Calculations on Re substituting for Mn in YMnCo4 (F-43m) (1 in 4) with DFT-PBEsol (remark: doubtful) yield a net magnetic moment of the simulation cell (spin only) of 33.19 Bohr magnetons.
Calculations on ZnHg7Se4Te4 (P3m1) with B1WC (remark: doubtful: it includes the strain energy of another functional's geometry) yield an enthalpy of mixing ΔH_mix from the P3m1 end members Zn₂SeTe and Hg₂SeTe of 9.003 meV/atom.
Calculations on Sr₅Sb₄O₁₅ (P3̄m1) with MACE-MPA-0 (machine-learned potential) yield a V/N of 13.9 Å3/atom.
With r2SCAN-L, we obtain for TlV₃Nb₂ (Amm2) (remark: doubtful: it includes the strain energy of another functional's geometry) an enthalpy of mixing ΔH_mix from the Cmmm end members V₅Tl and Nb₅Tl of 62.55 meV/atom.
With DFT-r2SCAN, we obtain for neutral antisite Mg on the Sn sublattice in Sn₃RhIr₂Mg₃ (P6̄2m) (27-atom simulation cell) a mean outward relaxation of the nearest neighbours around the defect of -0.004 angstrom and a maximum host-atom displacement of 0.047 angstrom.
Calculations on a Cu₅Co₂(112̄0) slab (R3̄m) (5.0 Å thick layer) with DFT (LDA) (remark: doubtful) yield a spin polarization around the Fermi energy of -43.68 %.
With r2SCAN+SOC, we obtain for an Al₄PAsSb₂(112̄0) slab (P3m1) (4.1 Å thick layer) (remark: doubtful: it includes the strain energy of another functional's geometry) a surface formation energy of 0.53 J/m2.
Calculations on a Zr₂Mn₂CGe₂(100) slab (I4/mmm) (3.8 Å thick layer) with DFT-PBEsol yield a vacuum work function of 4.10 eV.
With PBEsol+DMFT, we obtain for a (110) film of Co2PtAl3 (about 8 Å thick (on the ordered crystal's own axes), with Si for the outermost Al) a computed E_g of 0.00 eV.
With DFT-PBEsol, we obtain for La3Ir (Pnma) an electronic density of states near the Fermi level (within about 0.4 eV) of 1.159 states/eV per atom.
Calculations on a GaNbZr(100) slab (P4/nmm) (3.8 Å thick layer) with DFT-PBEsol yield an electronic density of states near the Fermi level (within about 0.2 eV) of 1.289 states/eV per atom.
Calculations on Ir₂Mn₃CrTi₆ (Amm2) with DFT-PBEsol yield a V/N of 13.5 Å3/atom.
With HSEsol, we obtain for a Cu₇Au₃(100) slab (C2/m) (19.9 Å thick layer) a vacuum work function of 4.57 eV.
Calculations on Sn at the Ge position in Ga₂InBaGe (C2) (1 of 5 replaced) with SG4 yield an electronic density of states near the Fermi level (within about 0.4 eV) of 0.381 states/eV per atom.
With DFT-HSE06, we obtain for a Ni₃IrB₂(110) slab (C2/m) (10.1 Å thick layer) (remark: doubtful: it includes the strain energy of another functional's geometry) a surface formation energy of 2.37 J/m2.
With vdW-DF2, we obtain for ZnPt₃Sb₂ (Cmcm) an E_f of -0.38 eV per atom.
Calculations on Co₃Pt (Fmmm) with DFT-r2SCAN yield an isotropic aggregate V_P of 4.945 km s⁻¹, a transverse sound velocity v_t of the polycrystalline aggregate of 2.498 km s⁻¹ and an elastic Debye temperature θ_D of 362.8 K.
With DFT-r2SCAN, we obtain for Te at the As position in Ca₄AsS₂Cl (I4/mmm) (1 of 4 replaced) a unit-cell edge length a of 5.796 angstrom, a c-axis lattice parameter of 11.68 angstrom, an average nearest-neighbor distance at the 6-coordinate dopant site of 3.002 angstrom and a per-atom volume change ΔV/V_0 of 0.687 %.
Calculations on Cu substituting for Zn (site 1 of 2) in Cd2Zn3O5 (Imm2) (1 in 9) with DFT-r2SCAN yield an energy of substitution of 2.50 eV.
Calculations on WMo9 (P4/mmm) with PET-OMat-S (machine-learned potential) yield an E_f of 0.00 eV per atom.
With HSEsol, we obtain for Si at the Ir position in L12 Ir₃Nb (1 of 24 replaced) an electronic density of states near the Fermi level (within about 0.4 eV) of 0.254 states/eV per atom.
Calculations on Ba at the Sr position (9-fold site) in Cu₂Sr₃O₇ (I4/mmm) (1 of 12 replaced) with TM (remark: doubtful: it includes the strain energy of another functional's geometry) yield an energy of substitution of 0.31 eV.
With DFT-PBEsol, we obtain for a neutral Sc vacancy (site 2 of 5) in YSc5AlN7 (Cm) (28-atom cell) (remark: doubtful: the moment doesn't fit the electron count, so bands are partly filled on this k-mesh) a net magnetic moment of the simulation cell (spin only) of 1.495 Bohr magnetons and a maximum local spin moment of 0.326 Bohr magnetons.
Calculations on Ta substituting for Ge in beta-Ge3N4 (P63/m) (1 in 12) with r2SCAN+D3(BJ) yield a computed largest spacing between adjacent energy levels near the Fermi level of 2.588 eV and a computed energy gap between occupied and unoccupied states of 0.000 eV.
With DFT-HSE06, we obtain for neutral antisite In on the Ti sublattice in InTi₃ (Pm3̄m) (32-atom cell, In-rich growth conditions) (remark: doubtful: it includes the strain energy of another functional's geometry) a formation enthalpy of -0.18 eV.
With DFT-HSE06, we obtain for HgCu₂GeTe₃S (Cm) (remark: doubtful: it includes the strain energy of another functional's geometry) an enthalpy of mixing ΔH_mix from the I4̄2m end members Cu₂HgGeS₄ and Cu₂HgGeTe₄ of 20.45 meV/atom.
With DFT-r2SCAN, we obtain for Pt substituting for Zn (site 2 of 2) in ZnAs2 (P21/c) (1 in 8) an energy of substitution of 0.77 eV.
With vdW-DF2, we obtain for Br at the S position in Sc₄NS (C2/m) (1 of 6 replaced) (remark: doubtful: it includes the strain energy of another functional's geometry) an energy of substitution of 2.47 eV.
With DFT-HSE06, we obtain for Ca at the Y position in WYN₃ (P2₁/m) (1 of 8 replaced) a computed energy gap between occupied and unoccupied states of 0.000 eV.
Calculations on V₂TaZrGe₂ (P4mm) with HSE03 yield an electronic density of states near the Fermi level (within about 0.4 eV) of 0.354 states/eV per atom.
With DFT-PBEsol, we obtain for a Ga₂In₂BAs₅(010) slab (Cm) (4.0 Å thick layer) a surface formation energy of 0.45 J/m2.
Calculations on a MoTaB(001) slab (Cmcm) (4.7 Å thick layer) with DFT-HSE06 yield an electronic density of states near the Fermi level (within about 0.2 eV) of 0.348 states/eV per atom.